{"formula": "amorphous InGaZnO4 (cooled at 3 K/ps)", "case": "Ga atom (bonded to 4 O; to 5 O without the defect; 3.43 Å from the defect) at an O vacancy holding one H (charge +1; as H on metal; the missing O was bonded to 1 In, 1 Ga and 1 Zn; nearest metals In at 1.7 Å, Ga at 2.1 Å, Zn at 2.2 Å, Zn at 2.8 Å and Ga at 3.0 Å)", "xc": "r2SCAN", "remark": "such values missed their lab check; a learned potential made the glass", "⁷¹Ga QCC (C_Q) [MHz]": -10.8, "EFG asymmetry parameter η": 0.29}